DFT results

SrCdGeSe₄ (Ama2, orthorhombic) was studied in DFT (LDA) (remark: doubtful: it includes the strain energy of another functional's geometry), where its formation energy equals -0.86 eV per atom.
Within DFT (r2SCAN), In₅GaN₃As₃ (P3m1, trigonal) (pressure: 20 GPa) is found to have a density of electronic states g(E) within roughly 0.4 eV on either side of the Fermi level of 0.237 states/eV per atom.
SrNbF₆ (strontium niobium fluoride) (Fm-3m, cubic) was studied in DFT (r2SCAN), where its shear modulus (VRH average) equals 18.38 GPa, its Hill-averaged Young's modulus equals 49.47 GPa, its c11 equals 143.8 GPa, its c12 equals 8.48 GPa, its c44 equals 4.41 GPa and its Poisson's ratio (Voigt–Reuss–Hill average) equals 0.346.
intermetallic La₂CoIn₈ (P4/mmm, tetragonal) was studied in DFT (LDA), where its density of electronic states g(E) within roughly 0.4 eV on either side of the Fermi level equals 0.508 states/eV per atom.
Within DFT (r2SCAN), In₂Ga₃Al₃N₈ (indium gallium aluminum nitride) (P3m1, trigonal) is found to have an average volume per atom of 12.0 Å³ per atom.
Within r²SCAN-L, Rb₂MgMnF₆ (rubidium magnesium manganese fluoride) (Fm-3m, cubic) (spin-restricted) is found to have a theoretical band gap of 0.00 eV.
SnSi₄O₉ (C2, monoclinic) was studied in BLYP (remark: doubtful: it includes the strain energy of another functional's geometry), where its formation energy equals -2.47 eV per atom.
Within r²SCAN+D3(BJ), Hf₂PdN (hafnium palladium nitride) (Cmcm, orthorhombic) is found to have a density of electronic states g(E) within roughly 0.2 eV on either side of the Fermi level of 0.606 states/eV per atom.